Calculated properties

[PBEsol ΔSCF on r2SCAN+rVV10 geometries] hydroxylated anatase TiO₂(001) surface (4.7 terminal OH/nm²), surface Ti atom (bonded to 6 O; 1.5 Å below the adsorbate-free surface's top heavy atom) beside intact adsorbed Si(nPr)Cl3, surface concentration Γ = 0.78 nm⁻² (remark: its lab check passed, but had no case like this; the real surface's full reconstruction is left out; less sure, as electrons probably drifted into a level that the hole pulls down; less sure for a transition metal in a compound): Ti 2p3/2 BE shift from the substrate signal = -0.16 eV
[r2SCAN ΔSCF on r2SCAN+rVV10 geometries] bare, unpassivated (100) TiN, surface Ti atom (bonded to 5 N, and to Cl of the adsorbate; 0.1 Å below the adsorbate-free surface's top heavy atom; one of 2 alike) beside intact adsorbed HfCp2Cl2, surface concentration Γ = 0.86 nm⁻² (remark: its lab check passed, but had no case like this): Ti 2p3/2 BE shift from the substrate signal = 0.16 eV, initial-state Ti 2p3/2 chemical shift referenced to the substrate signal = 0.26 eV, screening component of the substrate-referenced titanium 2p3/2 binding-energy shift = -0.10 eV
[RPBE ΔSCF on r2SCAN+rVV10 geometries] clean C54 TiSi₂(001) surface, surface Ti atom (bonded to 8 Si, and to I of the adsorbate; level with the adsorbate-free surface's top heavy atom; one of 2 alike) beside intact adsorbed TiI4, surface concentration Γ = 0.64 nm⁻² (remark: its lab check passed, but had no case like this; the thin slab distorts; the surface is metastable, as it has a lower form; partly dissociated, with a bond stretched by over 18%): Ti 2p3/2 BE shift from the substrate signal = 0.58 eV